Simulation summary

## ordered Ga0.75Al0.25P (space group P-43m), B_P, ordered alloy, chemical potentials referenced to the elemental phases
r2SCAN with HSE06 band edges results
remark: not checked against measurements
formation energy with the Fermi level at midgap: 2.91 eV
defect charge state q (EF at midgap): -2 e

## InGaZnO4 (space group P2/m), Ga on Zn's site next to a vacancy of In, with its cations ordered, on the In site with 6 O neighbours at a mean 2.19 Å, net spin 2 μB at charge 0 and 1 μB at charge -1
HSE results
remark: one charge is never the lowest (negative U); the same atoms are lower as another defect
transition level ε(0/−) measured from the VBM: 0.76 eV
transition level ε(0/−) measured down from the CBM: 2.26 eV

## BPSG (Si28B6P4O75 model, Si:B:P = 14:3:2), reaction P=O + HCl → P(Cl)-OH of one molecule with one P=O bond, min. found across such bonds
rev-vdW-DF2 on r2SCAN+rVV10 geometries results
remark: barely checked against measurements; the glass is a bond-switching model; probably about 0.2 eV too low, to judge by coupled cluster on molecules; the molecule may have easier ways to react
saddle-point energy (isolated molecule + pristine glass taken as zero): 0.58 eV

## B4 ZnO, Ag_Zn–Mg_Zn complex, charge -1, atom: O with 1 Mg at 1.91 Å, 2 Zn at 1.91 Å and 1 Ag at 2.28 Å, 1.9 Å from the defect
HSE06 ΔSCF on r2SCAN geometries results
remark: such values missed their lab check
O 1s core-level shift relative to the perfect crystal: -1.20 eV